Simulation summary

HSE06 run on Si-site vacancy close to the interface of a HfO2/SiO2 bilayer on Si(110), 2.7 Å into the Si from interface 4, the lower (110) face of Si against SiO2, at a site bonded to 4 Si (remark: one site in one model; a nearby site is lower; a lower state of another sort isn't counted; this method missed its lab check) finished: transition level above valence band of Si (0/-1) = 0.67 eV, transition level below conduction band of Si (0/-1) = 0.46 eV, transition level above valence band of amorphous HfO2 (0/-1) = 3.25 eV, transition level below conduction band of amorphous HfO2 (0/-1) = 2.31 eV, transition level above valence band of amorphous SiO2 (0/-1) = 4.25 eV, transition level below conduction band of amorphous SiO2 (0/-1) = 3.22 eV
LAK on r²SCAN geometries run on amorphous 10:1:1 indium-gallium-zinc oxide, O atom (bonded to 4 In; 2.93 Å from the defect) at an O vacancy holding one H (charge +1; as H on metal; the missing O was bonded to 4 In; nearest metals In at 2.1 Å, In at 2.1 Å, In at 2.5 Å, In at 2.9 Å and Zn at 3.7 Å) (remark: such values missed their lab check; a learned potential made the glass) finished: quadrupole coupling C_Q of ¹⁷O = 2.18 MHz
PBEsol run on Mo in Im-3m, #229, Ni replacing Mo at a ⟨100⟩ dislocation of edge character, b = ⟨100⟩, line direction ⟨011⟩, slip plane (011), defect spacing of 8.9 Å along the line finished: distance from Ni to its nearest atom (in the bulk) = 2.71 Å, Löwdin charge of Ni (in the bulk) = 0.43 e
RPBE//r²SCAN+rVV10 run on GaN(11-20), otherwise clean, reaction H2O(g) + Cl* → OH* + HCl(g) (exchange with a surface group; the molecule's H atom bonds to the surface group's Cl atom, and the rest of the molecule stays on the surface) at a surface Ga atom, adsorbate on an adjacent N: H, cell area: 1.14 nm² (remark: not checked against measurements; no saddle was found; the barrier may be largely the molecule's release from another site) finished: activation barrier (from the adsorbed state) = 1.57 eV
HSE06 run on β-Ga2O3 in C2/m, F on O's site next to a vacancy of Ga, on the Ga site with 4 O neighbours at a mean 1.84 Å and the O site with 3 Ga neighbours at a mean 1.91 Å, net spin 3 μB at charge +1 and 2 μB at charge 0, in a metastable form at charge 0 (remark: the spin is unsure; such values missed their lab check) finished: relaxation energy (charge +1, from the geometry of charge 0) = 1.20 eV, Huang Rhys factor (charge +1, from the geometry of charge 0) = 29, effective phonon energy (charge +1, along the +1/0 configuration coordinate) = 36 meV, relaxation energy (charge 0, from the geometry of charge +1) = 1.32 eV, Huang Rhys factor (charge 0, from the geometry of charge +1) = 29, effective phonon energy (charge 0, along the +1/0 configuration coordinate) = 40 meV
r²SCAN+rVV10 run on free-standing SnO2(110) thin film (rutile, P42/mnm, 2 cation layers), zero adsorbate coverage (remark: not checked against measurements; the k-mesh can miss a band edge) finished: electron affinity (from the bulk band edge, mean of both faces) = 6.56 eV
PBEsol on HSE06 geometries run on anatase TiO2 in I41/amd, Ni on Ti's site, charge +2, spin 1, about C2 symmetry, nucleus: Ti with 6 O at 1.81 to 2.16 Å, 2.16 Å from the atom with the most spin, mean of 2 alike (remark: hardly checked against measurements for such a metal; a lower, rearranged state exists) finished: isotropic ⁴⁷Ti hyperfine coupling a = 0.86 MHz, axial ⁴⁷Ti hyperfine coupling b (A∥ = a + 2b) = 0.06 MHz
r²SCAN+rVV10 run on Be-substituted rocksalt MgO (2 Be_Mg per 16-f.u. cell), epitaxial (111) film, in-plane biaxial strain of +1%, single quasirandom supercell with P1 symmetry, a ≤ b ≤ c in pseudocubic notation (remark: this method missed its lab check; r2SCAN+rVV10 missed a lab check of how strain shifts anatase's soft mode) finished: soft-mode share of the ionic permittivity along b = 0.20
G0W0@ωB97X-D3(BJ)//ωB97X-D3(BJ) run on gaseous Mg(vinyl)Cl, name: chloro(vinyl)magnesium (remark: not checked against measurements) finished: binding energy of occupied level 2 (counted from the highest, with levels of like energy grouped) = 11.4 eV, binding energy of occupied level 3 (counted from the highest, with levels of like energy grouped) = 12.6 eV, binding energy of occupied level 4 (counted from the highest, with levels of like energy grouped) = 13.8 eV, binding energy of occupied level 5 (counted from the highest, with levels of like energy grouped) = 15.5 eV, binding energy of occupied level 6 (counted from the highest, with levels of like energy grouped) = 18.6 eV, binding energy of occupied level 7 (counted from the highest, with levels of like energy grouped) = 23.9 eV
r2SCAN run on AlV2C in P6_3/mmc, #194, vacancy-assisted Ta migration, substituting for Al, as a complex with a vacant Al site (remark: this method missed its lab check; diffusion in real samples may be far faster) finished: activation energy of diffusion with equilibrium vacancies (against bulk Al) = 4.33 eV
ωB97X-D3(BJ) run on gas-phase silylation Co(Me-amd)2 + Si2H6 → Co(Me-amd)(SiH3) + SiH3N(C(CH3)(NCH3))(CH3), Me-amd: N,N'-dimethylacetamidinate finished: activation entropy at 298 K and 1 bar (from separated reactants, quartet path) = -187.4 J/(mol K), zero-point contribution to the activation enthalpy (from separated reactants, quartet path) = 9.0 kJ/mol
RPBE ΔSCF on r²SCAN+rVV10 geometries run on pristine Pt(111), C atom (in CH3; bonded to 3 H, and to Pt of the surface) of the adsorbed product of the step AlMe2(OiPr) → AlMe(OiPr)* + Me*, adsorbate coverage of 0.94 per nm² (remark: not checked against measurements; the program warned about the relaxation's electronic state; the product may have lower forms) finished: core-level C 1s binding-energy shift (relative to C bonded to 3 H and Al in gaseous AlMe2(OiPr), after adding the adsorbate-free surface's work function) = -1.08 eV
DD-PBE0 on HSE06 geometries run on GaP, Cd substituting for Ga next to Cd substituting for Ga, charge -1, spin 1/2, about C2v symmetry, nucleus: P with 4 Ga at 2.35 to 2.36 Å, 3.74 Å from the atom with the most spin, mean of 4 alike (remark: the isotropic part lacks core polarization) finished: isotropic ³¹P hyperfine coupling a = 6.21 MHz, axial ³¹P hyperfine coupling b (A∥ = a + 2b) = 7.93 MHz
r2SCAN run on Pca2₁ HfO2 with 6.25% Y on cation sites, compensated by vacancies on 1.56% of O sites, (111)-oriented film at -1% epitaxial strain, biaxial, one Hf30Y2O63 special quasirandom structure, uniform switching through the t-phase (remark: not checked against measurements) finished: switching barrier = 67.1 meV per formula unit, energy of the reversed state relative to the start, with the dopants left in place = 19.1 meV per formula unit, spontaneous polarization (half the charge switched along c) = 49.3 μC/cm²
LAK on r²SCAN geometries run on amorphous In-Ga oxide (In:Ga = 1:2), Ga atom (bonded to 4 O at 1.83 to 1.85 Å), defect-free, quenched sample 6 (remark: such values missed their lab check; a learned potential made the glass) finished: quadrupole coupling C_Q of ⁷¹Ga = 16.9 MHz
r²SCAN+rVV10 run on a 3-atom Sn cluster on β-Si3N4(10-10) with 4.5 NH2 and 4.5 NH per nm², lowest form found, unreacted with the surface (remark: this method missed its lab check; may include a change of the surface itself) finished: binding energy per atom against isolated adatoms (positive if bound) = 0.82 eV, energy to detach one atom as an isolated adatom = 1.15 eV
r2SCAN run on amorphous Ga-Zn-O with Ga:Zn = 2:1, Ga atom (bonded to 4 O; 2.40 Å from the defect) at interstitial H (charge +1; as a hydroxyl; nearest metals Ga at 2.4 Å, Ga at 2.4 Å, Ga at 2.6 Å, Ga at 2.9 Å and Ga at 2.9 Å) (remark: not checked against measurements; a learned potential made the glass; includes a lasting rearrangement of the glass; without the cell's charged background, about 0.2 eV higher per unit of positive charge; with the core hole its sign may differ) finished: initial-state Ga 1s binding-energy shift (relative to its element's mean in the defect-free film) = -0.11 eV, initial-state Ga 1s binding-energy shift (relative to the same atom without the defect) = 0.01 eV
G0W0@ωB97X-D3(BJ)//ωB97X-D3(BJ) run on gaseous ZnMe(NHMe), name: methyl(methylamido)zinc (remark: not checked against measurements) finished: binding energy of occupied level 2 (counted from the highest, with levels of like energy grouped) = 10.4 eV, binding energy of occupied level 3 (counted from the highest, with levels of like energy grouped) = 11.9 eV, binding energy of occupied level 4 (counted from the highest, with levels of like energy grouped) = 13.7 eV, binding energy of occupied level 5 (counted from the highest, with levels of like energy grouped) = 13.7 eV, binding energy of occupied level 6 (counted from the highest, with levels of like energy grouped) = 14.4 eV, binding energy of occupied level 7 (counted from the highest, with levels of like energy grouped) = 15.2 eV
HSE06 ΔSCF on r²SCAN+rVV10 geometries run on hydroxylated (111) surface of MgO with a bridging OH coverage of 13.1 nm⁻², C atom (bonded to 3 H and N; C-N 1.44 Å; one of 2 alike) of intact adsorbed Hf(NMe2)4, adsorbate coverage of 1.09 per nm² (remark: its lab check passed, but had no case like this) finished: core-level C 1s binding energy (from the vacuum level of the adsorbate-free surface, calibrated to one measured line) = 288.51 eV
HSE06 run on GaAs, interstitial Au atom, total spin moment of 1 μB in the 0 charge state and 0 μB in the -1 charge state, with a metastable structure in the -1 charge state (remark: one charge is never the lowest (negative U); such energies were too low in their lab check) finished: vertical photoionization energy (electron release from charge -1) = 0.60 eV, vertical emission energy if radiative (hole capture at charge -1) = 0.75 eV
BEEF-vdW on rev-vdW-DF2 geometries run on bare hexagonal La2O3(0001), ordered monolayer of the alcohol C10H5F17O (R-OH → RO* + H*, R = 1H,1H,2H,2H-perfluorodecyl, H* on a surface anion), 2.49 molecules per nm², 1 per cell (remark: not checked against measurements; includes a rearrangement of the surface) finished: reaction energy per molecule (from the uncoated surface and the gas, negative if favourable) = -1.40 eV
ωB97M-V/C-PCM//B3LYP-D4 run on rupture of the Si–O linkage of Si(C2H5)(CH3)2–OSiH3 by aqueous HF, as a cluster model of a silylated oxide or low-k film, associative alternative to the lowest reaction path identified, at 1 M etchant with 3 more explicit waters (remark: this method missed its lab check) finished: Gibbs energy barrier at 25 °C (largest rise from the reactants or any minimum reached first) = 125.7 kJ/mol
harmonic transition-state theory on r²SCAN+rVV10//rev-vdW-DF2 run on reaction CoCp(CO)2* → CoCp(CO)* + CO* on Si-terminated CoSi2(111) precovered with 6.1 I per nm², simulation cell of 1.49 nm² in the surface plane (remark: the same calculation in rev-vdW-DF2 missed its lab check on clean surfaces' barriers; the layer rearranges into a higher form than its reference, and a lower one may exist; the search may have missed a lower arrangement of the layer; may be too fast, as any rise to the separated fragments isn't counted) finished: log10 of the forward rate constant in s⁻¹ (200 °C) = 2.5, log10 of the forward rate constant in s⁻¹ (300 °C) = 3.7, log10 of the forward rate constant in s⁻¹ (400 °C) = 4.6, log10 of the reaction probability per collision from the gas (300 °C, if the layer doesn't block it) = -8.5
LAK on r²SCAN geometries run on amorphous In-Ga-Zn oxide (In:Ga:Zn = 1:3:2), O atom (bonded to 2 In and 2 Ga; 3.33 Å from the defect) at an O vacancy (charge +2; the missing O was bonded to 1 In and 2 Ga; nearest metals In at 2.2 Å, Ga at 2.4 Å, Ga at 2.8 Å, Ga at 2.9 Å and Zn at 3.0 Å) (remark: such values missed their lab check; a learned potential made the glass) finished: quadrupole coupling C_Q of ¹⁷O = 2.96 MHz